First-principles data

Formula  Symmetry  Method  Result
C10H8N2O4Zn  #2  r²SCAN+rVV10 shifted to the HSE06 gap  direct absorption onset at α = 1 μm⁻¹ 3.87 eV; theoretical blueshift of the absorption onset from the bandgap 0.00 eV; direct absorption onset at α = 10 μm⁻¹ 4.05 eV; 589 nm absorption coefficient due to k-conserving transitions 0.00 per μm; theoretical maximum power conversion efficiency of a 0.5 μm thick solar cell from direct absorption 0.1 %
Y3RhPt2Al2Sn  Amm2  r²SCAN  CIELAB lightness 74; CIE a* 1; CIELAB b* (+ yellow, − blue) 2; CIE 1976 a,b chroma 2
Fe7Si2O12  C2/c  r²SCAN+U  hole effective density of states (Nv) at 300 K 8.5e+19 per cm³; splitting between the top valence band and the next same-spin band 0.01 eV; separation of the valence-band edges of the two spin channels 0.96 eV
Pd16S7  #217  r²SCAN  PDOS(EF) of palladium 4d orbitals per eV per atom of Pd 0.60; PDOS(EF) of sulfur 3p orbitals per eV per atom of S 0.62